Calculated properties

Pd6Cu2Au (Fmmm, orthorhombic) by DFT-r2SCAN => volume-normalised absorption cross-section of a small spherical particle in water over 400–700 nm 19 μm²/μm³, volume-normalised absorption cross-section of a small spherical particle in water over 700–1350 nm 3.7 μm²/μm³
BaCaLa2Ni (P4/mmm, tetragonal) by DFT-r2SCAN => volume-normalised absorption cross-section of a small spherical particle in water over 400–700 nm 25 μm²/μm³, volume-normalised absorption cross-section of a small spherical particle in water over 700–1350 nm 6.6 μm²/μm³